Simulation summary

r2SCAN meta-GGA run on BaIrNiZn in #160, Au replacing Zn (AuZn), 1/8 substitution finished: lattice constant a = 4.296 Å, lattice constant c = 16.50 Å, mean distance from the doped site to its 6 nearest neighbours = 2.614 Å, change in volume per atom = 0.679 %
rev-vdW-DF2 run on Ta4WTe10 in #8, neutral missing Ta atom (VTa) (site 4 of 4), relative to the pure elements, supercell of 45 atoms (remark: doubtful: it includes the strain energy of another functional's geometry) finished: formation energy = 2.59 eV
DD-r2SCANH run on ordered Rb0.8K0.2I in #71, neutral missing I atom (VI) (site 1 of 3), 30 atoms/cell finished: calculated widest gap near the Fermi level = 4.224 eV, calculated gap between filled and empty levels = 1.640 eV, net spin moment of the cell = 1 μB, largest spin moment on one atom = 0.025 μB
HLE17 run on SnW3Se8 in #164 finished: density of states within about 0.4 eV of the Fermi level = 0.649 states/eV per atom
MS-B86bl run on FePt2 in #139 finished: net magnetic moment = 1.24 μB per atom
DFT (PBEsol) run on ordered ScTa0.5Nb0.5Ge in #115, (001) facet, slab thickness = 22.1 Å finished: work function = 2.72 eV
PET-OMat-S (machine-learned potential) run on RbSe3 in P-1 finished: volume = 35.6 Å³ per atom
DFT (PBEsol) run on CaRh2Si2 in #139, Ge replacing Si (GeSi), 1/10 substitution finished: density of states within about 0.4 eV of the Fermi level = 0.353 states/eV per atom
HSE06 hybrid DFT run on Zn2SiF8 in C2/m finished: calculated band gap = 7.02 eV
PET-MAD-S 1.6 (machine-learned potential) run on Pt2CuAgBi4 in #10 finished: energy of mixing from PtAgBi2 and PtCuBi2 in the P-3m1 structure = 15.05 meV/atom
r2SCAN+SOC run on NiAuAgIn2 in P3m1, neutral Ag interstitial, 30-atom cell, from the pure elements (remark: doubtful: it includes the strain energy of another functional's geometry) finished: formation energy = 0.69 eV
r2SCAN+D3(BJ) run on ordered InTe0.5Se0.25S0.25 in #160, P replacing Te (PTe) (site 2 of 2), 1/8 substitution finished: lattice constant a = 4.147 Å, lattice constant c = 49.90 Å, mean distance from the doped site to its 3 nearest neighbours = 2.505 Å, change in volume per atom = -2.322 %
rev-vdW-DF2 run on Mg2CdSn3O6 in Cm, neutral Mg vacancy (site 2 of 2), 48-atom cell, from the pure elements (remark: doubtful: it includes the strain energy of another functional's geometry) finished: formation energy = 6.91 eV
r2SCAN+rVV10+SOC run on AgAl4 in #12, Ge replacing Al (GeAl), 1/24 substitution finished: substitution energy = 0.53 eV
r2SCAN+SOC run on Y5Au4Al in #123, (110) facet, slab thickness = 7.5 Å finished: surface energy = 1.11 J/m²
HSE06 hybrid DFT run on CdSbO2Cl in #11, (110) facet, slab thickness = 6.6 Å finished: calculated smallest direct gap = 3.690 eV
DFT (PBEsol) run on Ba2Au in #140, (100) facet, slab thickness = 15.7 Å finished: surface energy = 0.32 J/m²
vdW-DF2 run on MgFe3C in #166 finished: density of states within about 0.4 eV of the Fermi level = 0.929 states/eV per atom, spin polarisation near the Fermi level = -39.33 %, largest spin moment on one atom = 1.355 μB
r2SCAN+rVV10 run on TaMnRh6 in #123, Hf replacing Ta (HfTa), 1/4 substitution finished: density of states within about 0.4 eV of the Fermi level = 0.905 states/eV per atom, spin polarisation near the Fermi level = 14.36 %, net spin moment of the cell = 14.27 μB, largest spin moment on one atom = 3.886 μB
r2SCAN meta-GGA run on MgLaPd2Al in P4/nmm, (100) surface, 6.4 Å film finished: work function = 3.57 eV
HSE06 hybrid DFT run on Nb5Si3 in #69, Sb replacing Si (SbSi) (site 3 of 3), 1/12 substitution finished: density of states within about 0.4 eV of the Fermi level = 0.356 states/eV per atom
r2SCAN+D3(BJ)-ATM run on Zr4CN3 in P-3m1, (11-20) surface, 8.0 Å film finished: calculated band gap = 0.00 eV
HSE06 hybrid DFT run on Cs3ReO4 in #44, As replacing O (AsO) (5-fold site), x_As = 6.25% finished: calculated gap between filled and empty levels = 1.349 eV, net spin moment of the cell = 1 μB
r2SCAN meta-GGA run on In4NPAs2 in P-42m finished: density of states within about 0.4 eV of the Fermi level = 0.138 states/eV per atom